Calculations on 3C-SiC [F-43m] with PET-OMAD-S (machine-learned potential) yield an energy relative to the R3m phase of -1.64 meV atom⁻¹.